{"compound": "Au9BiGa2", "space_group": "P6/mmm", "method": "r2SCAN meta-GGA", "Au 5d PDOS at EF (states/eV/Au atom)": 0.069, "Ga 4s PDOS at EF (states/eV/Ga atom)": 0.11, "Ga 4p PDOS at EF (states/eV/Ga atom)": 0.32, "Bi 6s PDOS at EF (states/eV/Bi atom)": 0.021, "Bi 6p PDOS at EF (states/eV/Bi atom)": 0.47}
{"compound": "AsCoHO5Sr", "space_group": "P212121", "method": "r2SCAN+U", "largest spin magnetic moment in an atom-centered sphere [μB]": 2.55, "average spin splitting within 1 eV below the valence band maximum [eV]": 0.007, "average spin splitting within 1 eV above the conduction band minimum [eV]": 0.025, "min E(other magnetic orders) − min E(altermagnetic orders) [meV per magnetic atom]": 0.1}
{"compound": "La3Ni4Si2", "space_group": "C2/m", "method": "r2SCAN meta-GGA", "La 5d PDOS at EF (states/eV/La atom)": 0.78, "La 4f PDOS at EF (states/eV/La atom)": 0.094, "Ni 3d PDOS at EF (states/eV/Ni atom)": 0.60, "Si 3p PDOS at EF (states/eV/Si atom)": 0.58}
{"compound": "AlBa2BiO6", "space_group": "Fm-3m", "method": "r2SCAN meta-GGA", "bandgap (r2SCAN, SOC not included) [eV]": 0.27}